compound  space group  case  theory  remark  result
cobalt platinum nickel silicide CoPtNi2Si4  No. 107  +2.4% biaxial strain in the (001) plane  DFT (PBEsol)  -  electronic density of states near the Fermi level (within about 0.2 eV) 0.377 states/eV per atom; total energy per atom referenced to zero strain 10.82 meV per atom; mean in-plane stress (negative in compression) 5.393 GPa
strontium scandium sulfide SrScS2  No. 166  on the lattice of CaScS2  HSE06 hybrid DFT  -  electronic density of states near the Fermi level (within about 0.2 eV) 0.319 states/eV per atom; average vF 6.670 10⁵ m/s; shear modulus (VRH average) 61.13 GPa; polycrystalline Young's modulus (Hill) 154.4 GPa; C11 178.8 GPa; C12 55.52 GPa
Sr-Hg-Ga compound SrHg2Ga2  No. 129  +1% biaxial strain in the (110) plane  BEEF-vdW  doubtful  electronic density of states near the Fermi level (within about 0.2 eV) 0.359 states/eV per atom
Ta-Cu compound Ta3Cu5  No. 123  +2.4% biaxial strain in the (001) plane  r2SCAN meta-GGA  -  electronic density of states near the Fermi level (within about 0.2 eV) 0.900 states/eV per atom; mean in-plane stress (negative in compression) 2.168 GPa
Pt-Cu-Al compound PtCuAl3  No. 107  -  DFT (PBEsol)  -  electronic density of states near the Fermi level (within about 0.2 eV) 0.255 states/eV per atom
AgCuSeO4  No. 82  on the lattice of AgCuSO4  rVV10  -  electronic density of states near the Fermi level (within about 0.2 eV) 0.256 states/eV per atom
Ge3Se2S  Amm2  +0.8% biaxial strain in the (001) plane  r2SCAN+rVV10  -  electronic density of states near the Fermi level (within about 0.2 eV) 0.065 states/eV per atom; total energy per atom referenced to zero strain 0.577 meV per atom; mean in-plane stress (negative in compression) 0.618 GPa
gadolinium platinum aluminum germanide GdPtAl4Ge2  No. 166  -  DFT (PBEsol)  -  electronic density of states near the Fermi level (within about 0.2 eV) 0.236 states/eV per atom; spin polarization ratio near the Fermi energy -0.88 %; max. atomic spin moment ms 6.958 μ_B
B20 PtAl  P213  -2.4% uniaxial strain along [001], other dimensions held  PBEsol+SOC  -  electronic density of states near the Fermi level (within about 0.2 eV) 0.189 states/eV per atom; total energy per atom referenced to zero strain 8.781 meV per atom; uniaxial stress (tension positive) -8.440 GPa
francium palladium fluoride Fr2PdF5  No. 123  -  DFT (PBEsol)  -  electronic density of states near the Fermi level (within about 0.2 eV) 0.071 states/eV per atom
W-Ti-Al compound WTi2Al3  No. 38  +2.4% uniaxial strain along [001], other dimensions held  SCAN+rVV10  -  electronic density of states near the Fermi level (within about 0.2 eV) 0.663 states/eV per atom
Ni-Cu compound NiCu5  No. 155  -  r2SCAN meta-GGA  -  electronic density of states near the Fermi level (within about 0.2 eV) 0.412 states/eV per atom
Mn-Co-Pt-Ni compound Mn3Co3Pt2Ni2  No. 99  -  HSE06 hybrid DFT  doubtful: the cell isn't fully relaxed  electronic density of states near the Fermi level (within about 0.2 eV) 0.264 states/eV per atom; spin polarization ratio near the Fermi energy -11.11 %; max. atomic spin moment ms 4.190 μ_B
Rh-Ni-Cu-Al compound Rh2NiCu2Al5  No. 8  -  r2SCAN+rVV10  -  electronic density of states near the Fermi level (within about 0.2 eV) 0.370 states/eV per atom
In-La-Pd compound InLaPd2  No. 166  -  vdW-DF-cx  -  electronic density of states near the Fermi level (within about 0.2 eV) 0.541 states/eV per atom; average vF 5.766 10⁵ m/s
hafnium cobalt zinc germanide HfCo4Zn2Ge  No. 123  -  r2SCAN meta-GGA  -  electronic density of states near the Fermi level (within about 0.2 eV) 0.375 states/eV per atom; shear modulus (VRH average) 85.76 GPa; polycrystalline Young's modulus (Hill) 224.1 GPa; C11 317.4 GPa; C12 95.47 GPa; C13 168.1 GPa